Computed values

compound, case, method, remark, quadrupole coupling constant C_Q of ¹¹⁵In [MHz]
low-density a-InGaZnO4 model with ρ = 5.24 g·cm⁻³, "In atom (bonded to 6 O at 2.05 to 2.50 Å), melt-quench model no. 8, without defects", LAK on r²SCAN geometries, "such values missed their lab check, which had only other elements; a learned potential made the glass", 315